Calculated properties

Mn2Ge2STe3 (R3m, no. 160) was studied in DFT-HSE06 (remark: not the ground state), where its highest spin moment of any atom equals 4.667 μB.

Within DFT-r2SCAN, Ca4ZnCd3Si4 (Imm2, no. 44) is found to have a density ρ of 4.078 g cm⁻³, an average nearest-neighbor distance ⟨d_NN⟩ of 2.744 Å, a cell length a of 4.410 Å, a unit-cell edge length b of 16.30 Å, a cell length c of 7.653 Å and an average distance from Zn to its 3 nearest neighbors of 2.483 Å.

Within r2SCAN+D3(BJ), SrCaI4 (P2/m, no. 10) (remark: without LO-TO splitting) is found to have a highest Γ-point phonon frequency of 192 cm-1.

Within DFT (LDA), LaPdIn2Si (Imm2) is found to have a volume per atom of 21 Å³ per atom.

Within DFT-HSE06, CsIrSe2 (R3m, no. 160) is found to have a theoretical band gap E_g of 2.0 eV.

Sc4TiVPd6 (C2/m, no. 12) was studied in DFT-PBEsol, where its mean density of states in a window of roughly ±0.4 eV centred on E_F equals 0.918 states/eV per atom, its spin polarisation near the Fermi level equals 12.40 % and its highest spin moment of any atom equals 2.353 μB.

Within DFT (LDA), Ba6MgZnSe8 (R32, no. 155) is found to have a formation enthalpy of -1.7 eV per atom.

Within DFT-r2SCAN, ZrTa3C4 (Cmmm, no. 65) is found to have a cell length a of 6.390 Å, a unit-cell edge length b of 9.039 Å, a cell length c of 3.191 Å, a density ρ of 12.29 g cm⁻³ and an average nearest-neighbor distance ⟨d_NN⟩ of 2.239 Å.

Within DFT-PBEsol, CoPdGe4 (R-3m, no. 166) (-2% biaxial strain in the (0001) plane) is found to have a theoretical band gap E_g of 0.0 eV.

Within DFT-PBEsol, MgCuF4 (P2_1/c, no. 14) is found to have a θ_D from elastic constants of 462.7 K.

Within DFT-PBEsol, Sc3In2YN6 (P2/m, no. 10) is found to have a theoretical band gap E_g of 0.7 eV.

Ta2NbPd (P4/mmm, no. 123) was studied in DFT-r2SCAN, where its density ρ equals 13.66 g cm⁻³, its average nearest-neighbor distance ⟨d_NN⟩ equals 2.810 Å, its cell length a equals 4.519 Å, its cell length c equals 3.342 Å and its mean Pd-site bond distance (CN = 8) equals 2.810 Å.